| Compound | Case | Theory | Remark | Vibrational frequency in the harmonic approximation [cm^-1] |
|---|---|---|---|---|
| (101) surface of low cristobalite (SiO2) carrying 2.4 Me3SiO and 2.4 OH groups per nm² | band of the bend of OH bonded to Si (mixed with the Si-O stretch of OH bonded to Si; motion of the slab's own bonds; one mode per cell) at the reacting site before the step O-H* + SiMe3(NMe2) → O-SiMe3* + HNMe2, simulation cell of 1.6 nm² | rev-vdW-DF2 | such values missed their lab check in r2SCAN+rVV10; one of several forms of this termination; less sure, as it couples to atoms that were held | 845 |